We ran r2SCAN+rVV10 on Y2NiSnSe6 (P21/m) and found that its largest atomic magnetic moment is 1.30 μB, its net magnetization is 0.00 T and its lowest energy among non-FM spin configurations, referenced to FM is -82.8 meV per magnetic atom.
When LiCo4Mn5Si10N20 (I-4) is calculated with r2SCAN, the largest atomic magnetic moment is 3.68 μB, the net magnetization is 0.34 T, the magnitude of the spin polarization at the Fermi level is 100 % and the lowest energy among non-FM spin configurations, referenced to FM is -270 meV per magnetic atom.